DFT results

r²SCAN predicts that the (0001) surface plane of rhombohedral GaAlO<sub>3</sub> (space group R-3, no. 148) has an E<sub>vac</sub> − E<sub>VBM</sub> of 6.77 eV.